Computed values

Crystal; System; Theory; Remark; Harmonic Gibbs free energy of adsorption at 10 Pa and 200 °C [eV]; Harmonic Gibbs free energy of adsorption at 10 Pa and 300 °C [eV]; Harmonic Gibbs free energy of adsorption at 10 Pa and 400 °C [eV]
HI adsorbed on the N-terminated (10-11) surface of ε-TaN; -; r²SCAN+rVV10//rev-vdW-DF2; "the same calculation in rev-vdW-DF2 missed its lab check on binding energies; some starts fell apart, so it may be short-lived"; -0.14; 0.09; 0.31
Rh(cod)Cp adsorbed on Rh(111); cod: 1,5-cyclooctadiene; r²SCAN+rVV10//rev-vdW-DF2; "the same calculation in rev-vdW-DF2 missed its lab check on binding energies; the slab's lower magnetic state isn't used"; -0.58; -0.30; -0.02
single-atom I adsorbate on the Ir(111) facet; -; r²SCAN+rVV10//rev-vdW-DF2; the same calculation in rev-vdW-DF2 missed its lab check on binding energies; -2.33; -2.12; -1.92
BH2Cl on the (321) surface of molybdenum; -; rev-vdW-DF2; "this method missed its lab check on binding energies; some starts fell apart, so it may be short-lived"; -1.40; -1.13; -0.88
cyclo-CH2CH2CH2CH2CHCH adsorbed on Pt(111); -; rev-vdW-DF2; this method missed its lab check on binding energies; -0.19; 0.08; 0.34
CH3NC(CH3)NCH2 on the (0001) surface of ruthenium; -; r²SCAN+rVV10//rev-vdW-DF2; the same calculation in rev-vdW-DF2 missed its lab check on binding energies; -2.28; -1.98; -1.69
Ni(tmeda)Cl2 adsorbed on Ni/Si-terminated NiSi(111); tmeda: tetramethylethylenediamine; rev-vdW-DF2; this method missed its lab check on binding energies; -0.90; -0.64; -0.38
H2/δ-Ni2Si(100) (Ni-terminated, axes b < a < c); -; optB88-vdW//rev-vdW-DF2; the same calculation in rev-vdW-DF2 missed its lab check on binding energies; 0.47; 0.66; 0.85
CH2CCH2 adspecies on the Al termination of CuAl2(001) (theta phase); -; RPBE//rev-vdW-DF2; the same calculation in rev-vdW-DF2 missed its lab check on binding energies; -0.09; 0.19; 0.46
Al(N(CH3)2)2F adsorbed on Al/Rh-terminated RhAl(110); -; optB88-vdW//rev-vdW-DF2; the same calculation in rev-vdW-DF2 missed its lab check on binding energies; -1.33; -1.02; -0.71
adsorbed atomic Cl on Si-terminated TaSi2(10-12); -; rev-vdW-DF2; this method missed its lab check on binding energies; -2.61; -2.40; -2.19
HCN adsorbed on W(110); -; optB88-vdW//rev-vdW-DF2; the same calculation in rev-vdW-DF2 missed its lab check on binding energies; -2.18; -1.92; -1.66
atomic F adsorbed on Si/Ti-terminated C54-TiSi2(131) (axes a < b < c); -; optB88-vdW//rev-vdW-DF2; the same calculation in rev-vdW-DF2 missed its lab check on binding energies; -4.90; -4.69; -4.49
CH3NCH2 adsorbed on the Al/Sc termination of Al3Sc(111); -; rev-vdW-DF2; this method missed its lab check on binding energies; -0.70; -0.43; -0.16
CH3CH(CH3)NCHCHNC(CH2)CH3 adsorbed on the Al/Co termination of CoAl(110); -; optB88-vdW//rev-vdW-DF2; the same calculation in rev-vdW-DF2 missed its lab check on binding energies; -2.14; -1.79; -1.44
CH3NCH2 on the Si-terminated (110) surface of Mo3Si; -; rev-vdW-DF2; this method missed its lab check on binding energies; -0.28; 0.00; 0.28
Si-terminated IrSi(011) slab (axes b < a < c) carrying adsorbed HCl; -; rev-vdW-DF2; this method missed its lab check on binding energies; 0.63; 0.83; 1.03
CH4 on the Al-terminated (100) surface of RuAl; -; r²SCAN+rVV10//rev-vdW-DF2; the same calculation in rev-vdW-DF2 missed its lab check on binding energies; 0.66; 0.81; 0.95
HCN adsorbed on Al/Ni-terminated NiAl(110); -; optB88-vdW//rev-vdW-DF2; the same calculation in rev-vdW-DF2 missed its lab check on binding energies; 0.07; 0.32; 0.57
AlH2(EtCp) adsorbed on Al/Ir-terminated IrAl(110); -; RPBE//rev-vdW-DF2; "the same calculation in rev-vdW-DF2 missed its lab check on binding energies; a bond is so stretched that an adsorbate may be little more than its pieces; a pose with a barely broken bond is lower; some starts fell apart, so it may be short-lived"; -0.48; -0.20; 0.08
adsorbed Si2H6 on the Mo–Si-terminated t-MoSi2(110) surface (t = tetragonal); -; optB88-vdW//rev-vdW-DF2; "the same calculation in rev-vdW-DF2 missed its lab check on binding energies; an adsorbate has partly split"; -0.65; -0.39; -0.12
Pt(MeCp)(CH3)3 adsorbed on Si-terminated PtSi(011) (axes b < a < c); -; rev-vdW-DF2; this method missed its lab check on binding energies; 0.41; 0.70; 0.99
cyclo[CH2CH2CH2CH2CH2] adsorbed on Si-terminated ZrSi2(021) (axes c < a < b); -; r²SCAN+rVV10//rev-vdW-DF2; the same calculation in rev-vdW-DF2 missed its lab check on binding energies; 0.74; 0.97; 1.20
Al(C2H5)2Cl on the γ-TiAl(110) surface terminated by Al; -; rev-vdW-DF2; "this method missed its lab check on binding energies; some starts fell apart, so it may be short-lived"; -0.08; 0.21; 0.49